First-principles data

When ordered PdAs0.5P1.5 [P1] is calculated with GGA-PBEsol, the PdAs2–PdP2 mixing energy (C2/c endmembers as reference) is 19.12 meV/atom. When ordered PdAs1.5P0.5 [P1] is calculated with GGA-PBEsol, the PdAs2–PdP2 mixing energy (C2/c endmembers as reference) is 17.98 meV/atom.